First-principles data

We ran r2SCAN meta-GGA on an O atom (bonded to 2 In and 1 Ga; to 2 In and 2 Ga without the defect; 3.73 Å from the defect) at interstitial H (charge -1; as a hydroxyl; nearest metals Ga at 2.4 Å, Zn at 2.7 Å, Ga at 2.8 Å, Zn at 2.8 Å and Zn at 3.0 Å) in a-In–Ga–Zn–O with cation ratio In:Ga:Zn = 3:1:1 (remark: such values missed their lab check; a learned potential made the glass; it may ionize in a larger cell; metals trap two of the electrons, and in HSE06 such forms are almost never as stable as charge +1; includes a lasting rearrangement of the glass) and found that its C_Q(¹⁷O) is 3.43 MHz and its asymmetry parameter η of the electric field gradient tensor is 0.43.

When an O atom (in C2H4O2; bonded to H and C) of reacted acetic acid (inserted into a surface Si-Si bond) on NH$_{2}$- and H-passivated Si(100)-2×1 (one of each per dimer, NH$_{2}$ lining one side of the row and H the other) (coverage 0.85 × 10¹⁴ cm⁻²) is calculated with PBEsol ΔSCF on r²SCAN+rVV10 geometries (remark: not checked against measurements; other products may be lower), the XPS chemical shift of O 1s vs. O bonded to H and C in the free AcOH molecule is -3.27 eV.

We ran DD-RSH-CAM on Ir on C's site in C in Fd-3m and found that its minimum Ir–C interatomic distance in charge state +1 is 1.82 Å, its distance of the Ir atom from the lattice site, charge +1 is 0.02 Å, its minimum Ir–C interatomic distance in charge state 0 is 1.83 Å, its distance of the Ir atom from the lattice site, charge 0 is 0.10 Å, its minimum Ir–C interatomic distance in charge state -1 is 1.82 Å and its distance of the Ir atom from the lattice site, charge -1 is 0.25 Å.

We ran r2SCAN meta-GGA on a vacancy of Ga in β-Ga2O3 in C2/m (on the Ga site with 4 O neighbours at a mean 1.84 Å, net spin 3 μB at charge +2 and 2 μB at charge +1) (remark: the same atoms are lower as another defect; the spin is unsure; one charge would lose its carrier to a band; the host also self-traps holes; such energies were too low in their lab check) and found that its vertical valence-band-to-defect transition energy, initial charge +2 is 1.54 eV.

We ran PBEsol (partly with r²SCAN force constants) + T-matrix and Boltzmann transport on P$_{\mathrm{Ga}}$ in GaAs (+2 charge state, 1 × 10²⁰ defects per cm³, excluding phonon scattering by free carriers) (remark: the same calculation in r2SCAN missed its lab check on dopants that give free carriers; the defect's scattering is probably a little low) and found that its mode-averaged phonon-defect scattering rate at ν = 0.5 THz is 0.0085 ns⁻¹, its mode-averaged phonon-defect scattering rate at ν = 1 THz is 0.16 ns⁻¹, its mode-averaged phonon-defect scattering rate at ν = 1.5 THz is 2.4 ns⁻¹, its mode-averaged phonon-defect scattering rate at ν = 2 THz is 30 ns⁻¹, its mode-averaged phonon-defect scattering rate at ν = 3 THz is 59 ns⁻¹ and its mode-averaged phonon-defect scattering rate at ν = 4 THz is 4.2 ns⁻¹.

When a Si atom (in SiH3; bonded to 3 H, and to O of the surface; one of 2 alike) of reacted Si2H6 (split into H3OSi (with O from the slab, with no bond to the surface) and SiH3 (on O)) on bare amorphous InGaZnO$_{4}$ substrate (coverage 0.86 × 10¹⁴ cm⁻²) is calculated with PBEsol ΔSCF on r²SCAN+rVV10 geometries (remark: not checked against measurements; one small patch, and a learned potential made the glass; other products may be lower), the BE(Si 2p3/2) − BE(Si 2p3/2, Si bonded to 3 H and Si in Si$_{2}$H$_{6}$ gas) is 0.26 eV.

We ran transition-state theory on r²SCAN-D4//PBE0-D3(BJ) on the gas-phase reaction InH2(NHtBu) → InH + tBuNH2 (remark: not checked against measurements) and found that its log10 k$_{uni}$ (s⁻¹) in the high-pressure limit at 200 °C is -6.2, its log10 k$_{uni}$ (s⁻¹) in the high-pressure limit at 300 °C is -2.8 and its log10 k$_{uni}$ (s⁻¹) in the high-pressure limit at 400 °C is -0.4.

When N on O's site in anatase TiO2 in I41/amd (charge +2, spin 1/2, about Cs symmetry, nucleus: N with 1 O at 1.37 Å and 3 Ti at 1.97 to 2.69 Å, part of the defect and with the most spin) is calculated with r²SCAN on HSE06 geometries (remark: this charge is never the stable one; in a test radical the isotropic part was over 25% off the all-electron value), the a$_{iso}$(¹⁴N) is 49.8 MHz and the axial part b of the ¹⁴N hyperfine interaction (A∥ = a$_{iso}$ + 2b) is 38.0 MHz.

When WSe2 in P63/mmc (2H polytype) is calculated with optB88-vdW, the unit-cell parameter a is 3.330 Å and the unit-cell parameter c is 13.236 Å.

We ran HISS on oxygen vacancy in amorphous mixed Ga–Zn oxide, metal ratio Ga:Zn = 1:5 (per-site values, averaged) (remark: a learned potential made the glass; not checked against measurements) and found that its charge-state transition level (0/+2) under the CBM is 0.67 eV, its energy separation E$_{C}$ − E$_{T}$ for the +2/0 transition, each charge state having made any downhill hop is 0.46 eV and its +2/0 transition level below the conduction band, with both charges kept at one site is 0.75 eV.

When SnO2 (P42/mnm) with Mo on 2.08% of the Sn sites (5.7×10²⁰ cm⁻³) (periodic array of neutral dopants, at the undoped r2SCAN lattice, no spin-orbit coupling) is calculated with r2SCAN meta-GGA (remark: not checked against measurements; dopant states pin the Fermi level, so the carrier count is an estimate), the doping-induced valence band edge shift (aligned at the host cores) is -0.003 eV, the band-unfolding weight of the VBM state is 100 %, the atom-projected weight of Mo at the valence band edge E$_{V}$ is 0.0 %, the spin splitting at the top of the valence band (E$_{minority}$ − E$_{majority}$) is 0.002 eV, the shift of the conduction band minimum on doping, referenced to the host atomic cores is 0.070 eV and the Bloch character retained by the conduction band edge is 98 %.

When wurtzite ZnO containing 66.7 at.% magnesium relative to total cations ((0001)-oriented film at -1% epitaxial strain, biaxial, one Mg$_{32}$Zn$_{16}$O$_{48}$ special quasirandom structure, uniform switching through the hexagonal layered (h-BN-type) phase) is calculated with DFT (PBEsol), the P$_{s}$ = ΔP/2 along the c axis is 82.9 μC/cm2.